compound	space group	theory	result
OsSeS	R3	r2SCAN meta-GGA	density 10.20 g/cm³; energy above competing phases 20 meV/atom; cohesive energy 4.87 eV/atom
Li₇BiS₂	I4₁/amd	r2SCAN+rVV10	magnetic moment 0.00 μB per atom